According to r2SCAN+rVV10, a (001)-oriented Ge4SeS3 surface (space group P-1) (top layer 2 Ge, then 2 S) has an outward displacement of the outermost Ge atoms relative to the slab centre of -0.03 Å.

According to DFT-r2SCAN, a (0001)-oriented Ni2ZrSb surface (space group P63/mmc) (top layer a half-occupied layer of Sb, then Ni) has an outward displacement of the outermost Sb atoms relative to the slab centre of -0.01 Å.

At the DFT-r2SCAN level, anti-CdI2-type Ag2F shows a formation energy of -0.85 eV/atom. When Ag2F (P-3m1) is measured, the formation enthalpy is -211 kJ/mol (298.15 K).

At the DFT-r2SCAN level, a (111)-oriented LiSCN surface (space group Pnma) (top layer a half-occupied layer of N, then C) shows a mean in-plane tensile surface stress of 0.1 N/m.

According to DFT-r2SCAN, a (001)-oriented ThCr2Si2-type LaCo2Si2 surface (space group I4/mmm) (top layer a half-occupied layer of La, then Si) has an electron work function of 1.76 eV.

At the r2SCAN with HSE06 band edges level, Sb on Ge's site in Mg2GeO4 (space group Pnma) shows a (+/0) charge transition level above the VBM of 3.54 eV, a (+/0) charge transition level below the CBM of 1.93 eV, a (0/−) charge transition level above the VBM of 4.36 eV and a (0/−) charge transition level below the CBM of 1.11 eV.

According to DFT-r2SCAN, a (001)-oriented MgSi2B12 surface (space group Pnma) (top layer MgB6, then Si) has a position of filled surface states above the valence band edge of 0.90 eV, a depth of empty surface states below the conduction band minimum of 0.91 eV and a mean in-plane tensile surface stress of -1.6 N/m.

According to r2SCAN with HSE06 band edges, the point defect F_O in alpha-Bi2O3 (space group P21/c) (at (0.28, 0.2, 0.21) on a 4e lattice site) has a zero-phonon line (ZPL) for hole capture at q = -1 of 2.51 eV, a relaxation energy E_rel (hole capture, initial charge -1) of 0.68 eV, a mean phonon energy Eph for capture of a hole by the -1 charge state of 38 meV, a classical barrier for nonradiative hole capture in charge state -1 of 1.24 eV, a vertical emission energy for radiative hole capture by the -1 state of 1.84 eV and an emission FWHM at 300 K for hole capture in charge state -1 of 0.48 eV.